Q: What does r²SCAN give for TaRh3Al2 (P4/mmm)?
A: The first (lowest) plasmon energy is 17.16 eV and the width of the energy range where the principal components of Re ε differ in sign is 0.00 eV.

Task: estimate the r2SCAN with HSE06 band edges result for a Nb-for-U substitution (Nb_U) in K2UO4 (I4/mmm) (in the growth regime where the defect forms most readily).
Answer: defect formation energy at the valence band maximum (q = 0) 1.54 eV and defect formation energy at the valence band maximum (q = -1) 2.94 eV